Calculated properties

Si₂O≡Si• centre near the interface of SiO₂ on Si₀.₇₅Ge₀.₂₅(001) pseudomorphically strained to Si, 0.7 Å into the Si0.75Ge0.25 from interface 2, total charge 0, reaction: Si• + H2O → Si-OH + H by HISS (remark: one path at one site in one model; the released atom ends up bonded, not free; an end point may not be fully relaxed; the path dips below its start; not checked against measurements) -> energy of the initial state relative to the neutral dangling bond alone and H2O in the gas 1.05 eV
Si dangling bond (three O back bonds) near the SiO₂/Si(001) interface (model 3), 3.6 Å into the amorphous SiO2 from interface 2, total charge 0, reaction: Si• + H2O → Si-OH + H by r²SCAN+rVV10 (remark: one path at one site in one model; the released atom ends up bonded, not free; not checked against measurements) -> energy of the initial state relative to the neutral dangling bond alone and H2O in the gas -0.54 eV, energy of the transition state relative to the neutral dangling bond alone and H2O in the gas 0.39 eV
Si dangling bond with three C back bonds near the interface of SiO₂ on 4H-SiC{0001} polar faces, 0.8 Å into the 4H-SiC from interface 1, the Si face, (0001), of 4H-SiC against SiO2, total charge 0, reaction: Si• + H2O → Si-OH + H by HSE06 (remark: one path at one site in one model; the released atom ends up bonded, not free; not checked against measurements) -> energy of the initial state relative to the neutral dangling bond alone and H2O in the gas -0.24 eV, energy of the transition state relative to the neutral dangling bond alone and H2O in the gas 1.00 eV, energy of the final state relative to the neutral dangling bond alone and H2O in the gas -1.65 eV
a Si dangling bond (backed by two Si and one O) near the interface of HfO2/SiO2 on Si(001), 0.6 Å into the Si from interface 1, the upper (001) face of Si against SiO2, total charge 0, reaction: Si• + H2O → Si-OH + H by r²SCAN+rVV10 (remark: one path at one site in one model; the released atom ends up bonded, not free; an end point may not be fully relaxed; not checked against measurements) -> energy of the initial state relative to the neutral dangling bond alone and H2O in the gas -1.85 eV, energy of the transition state relative to the neutral dangling bond alone and H2O in the gas 0.14 eV, energy of the final state relative to the neutral dangling bond alone and H2O in the gas -0.52 eV
O₂Ge≡Ge• centre near the GeO₂/Ge(001) interface, model 2, 1.1 Å into the amorphous GeO2 from interface 1, total charge 0, reaction: Ge• + H2O → Ge-OH + H by r²SCAN+rVV10 (remark: one path at one site in one model; the released atom ends up bonded, not free; an end point may not be fully relaxed; the path dips below its start; not checked against measurements) -> energy of the initial state relative to the neutral dangling bond alone and H2O in the gas -0.37 eV